reaction AlH(CH3)2* → Al(CH3)2* + H* on Al-terminated γ-TiAl(110) precovered with 8.8 Cl per nm², supercell area of 1.37 nm² | RPBE//rev-vdW-DF2 (remark: the layer has a lower arrangement that the search missed; the surface itself rearranges; counts from the reactant's rearranged layer; the top may be too high, as its layer is in a higher form than the reactant's; the search may have missed a lower arrangement of the layer; may include a further rebuilding of the surface; the layer is metastable; it binds differently on the clean surface) | ΔΔE_TS (covered − clean, each vs. gas phase): 0.72 eV
a-In–Ga–Zn–O with cation ratio In:Ga:Zn = 1:1:2, Zn atom (bonded to 5 O; 3.22 Å from the defect) at an O vacancy holding one H (charge +1; as H on metal; the missing O was bonded to 2 Ga and 1 Zn; nearest metals Ga at 1.8 Å, Zn at 2.2 Å, Ga at 2.9 Å, Zn at 3.1 Å and Zn at 3.2 Å) | DFT-r2SCAN (remark: not checked against measurements; a learned potential made the glass; includes a lasting rearrangement of the glass; without the cell's charged background, about 0.2 eV higher per unit of positive charge; with the core hole its sign may differ) | initial-state zinc 1s core-electron binding energy minus its mean value in the film without defects: 0.00 eV | defect-induced initial-state shift in the Zn 1s binding energy of the same atom: 0.34 eV
gas-phase ligand exchange Rh(Me-amd)(CO)2 + SiH3N(CH3)2 → Rh(N(CH3)2)(CO)2 + SiH3N(C(CH3)(NCH3))(CH3), Me-amd: N,N'-dimethylacetamidinate | ωB97X-D3(BJ) | bond length r(Rh–N) (reactant 1, reacting bond): 2.07 Å | Rh–N Mayer bond order in the first reactant (reacting bond): 0.93 | atomic charge of Rh in the first reactant from Hirshfeld population analysis: 0.22 e | length of the silicon–nitrogen bond that reacts in the second reactant: 1.72 Å | Mayer bond order of the reacting Si-N bond in the second reactant: 1.11 | Hirshfeld charge on Si in the second reactant: 0.34 e
Zr substituting for one Mo atom 2.3 Å beneath the stepped Mo(321) surface | RPBE on rescaled rev-vdW-DF2 geometries (remark: the same calculation in rev-vdW-DF2 missed its lab check on pure metals; run without spin, though it may be magnetic) | reaction energy ΔE for host + Zr(s) → Zr-substituted host + Mo(s): -0.11 eV | energy of the impurity at this site relative to the same kind of site 4.0 Å deep (negative means more stable here): 0.04 eV